Computed values

| crystal | space group | case | theory | remark | formation enthalpy [eV per atom] | expt. |
|---|---|---|---|---|---|---|
| α-Ta2C | P-3m1 | - | DFT-LDA | doubtful: it includes the strain energy of another functional's geometry | -0.6 | formation enthalpy -210 kJ/mol (298.15 K) |
| TaTiNb2O8 | Pmmm | - | LAK | doubtful: it includes the strain energy of another functional's geometry | -2.9 | - |
| SrRuO3 | I4/mcm | - | r2SCAN meta-GGA | doubtful: it includes the strain energy of another functional's geometry | -2.0 | - |
| ordered Ga0.5Al0.5P | Pmc2_1 | - | r2SCAN meta-GGA | doubtful: it includes the strain energy of another functional's geometry | -0.6 | - |
| Nb4TaC4N | Amm2 | - | PET-MAD-S 1.6 (machine-learned potential) | - | -0.6 | - |
| Ag5AuInSn | I212121 | - | DFT-LDA | - | -0.1 | - |
| BiSbSe2Te | C2/m | - | MACE-MPA-0+D3(BJ) (machine-learned potential) | - | -0.3 | - |
| In2B2As3P | Fmm2 | - | MACE-MPA-0 (machine-learned potential) | doubtful: it relaxed to a cell whose proportions differ from the given one's by over 8% | 0.1 | - |
| AlNbO4 | Cmc21 | - | r2SCAN meta-GGA | - | -2.9 | - |
| ordered In0.75Ga0.25P0.75As0.125Sb0.125 | Cm | - | MACE-MPA-0 (machine-learned potential) | - | -0.2 | - |
| ordered Ge0.5SiSn0.5C | P3m1 | - | r²SCAN+SOC | doubtful: it includes the strain energy of another functional's geometry | 0.4 | - |
| YAgMg | P-62m | - | DFT (PBEsol) | - | -0.1 | - |
| ordered Hf0.5Zr0.5SiO4 | I-4m2 | - | DFT (PBE) | - | -3.2 | - |
| CoNiGeSi | Pmc2_1 | - | DFT-LDA | - | -0.5 | - |
| VSSe | P3m1 | two-dimensional structure, number of layers: 1 | PBE+D3(BJ) | doubtful | -0.7 | - |
| ThSi2-type BaGe2 | I4_1/amd | - | BLYP | doubtful: it includes the strain energy of another functional's geometry | -0.5 | - |